r2SCAN gives Sr$_{2}$FeGa$_{3}$ (P6$_{3}$/mmc) a V$_{zz}$ at the Sr nucleus of 4.31 ×10²¹ V/m², an asymmetry parameter η of the Sr EFG tensor of 0.00, an unsigned quadrupole coupling constant (QCC) of Sr of 31.8 MHz, a highest nuclear quadrupole resonance frequency of strontium of 5.30 MHz, a V$_{zz}$ at the Fe nucleus of -5.05 ×10²¹ V/m² and an asymmetry parameter η of the Fe EFG tensor of 0.00.
r2SCAN predicts that cuprostibite (Cu$_{2}$Sb) has an absorptive part of the interband relative permittivity at 0.5 eV of 42, an absorptive part of the interband relative permittivity at 0.75 eV of 32, an absorptive part of the interband relative permittivity at 1 eV of 19, an absorptive part of the interband relative permittivity at 1.25 eV of 16, an absorptive part of the interband relative permittivity at 1.5 eV of 19 and an absorptive part of the interband relative permittivity at 2 eV of 12.
r2SCAN+rVV10 gives Co$_{2}$PtTe$_{6}$ (P$\bar{3}$1m) an elastic stiffness C11 of 134 GPa, an elastic stiffness C12 of 61.9 GPa, an elastic stiffness C13 of 32.3 GPa, an elastic stiffness C33 of 54.0 GPa, an elastic stiffness C44 of 21.5 GPa and an elastic stiffness C15 of 10.7 GPa.
r2SCAN gives Rb3AgBe2F8 (P-3m1) a calculated electronic band gap of 4.37 eV.